Formula; Symmetry; Case; Method; Remark; Result
GeTe5; Cmcm; -; DFT-HSE06; doubtful; density of states within about 0.4 eV of the Fermi energy 0.369 states/eV per atom
Li2SnF6; P-31m; -; DFT-HSE06; -; calculated smallest valence-to-conduction band gap at the same k-point 7.611 eV
PdPtNi4B2; Amm2; -0.8% biaxial strain in the (001) plane; DFT-PBEsol; -; "density of states within about 0.2 eV of the Fermi energy 0.657 states/eV per atom; strain energy 1.143 meV per atom; mean in-plane stress σ∥ (positive = tensile) -2.254 GPa"
Sc2Rh4Au2B; I4/mmm; -; MACE-MPA-0 (machine-learned potential); -; volume 15.1 Å³/atom